First-principles data

pristine TiN (100) facet, surface Ti atom (bonded to 5 N, and to O of the adsorbate; 0.1 Å below the adsorbate-free surface's top heavy atom) beside intact adsorbed acetic acid, 0.86 nm⁻² coverage by r2SCAN+rVV10 -> length of the shortest titanium–nitrogen bond 2.09 Å, longest Ti–N bond length 2.17 Å, Ti–O bond length to the adsorbate 2.18 Å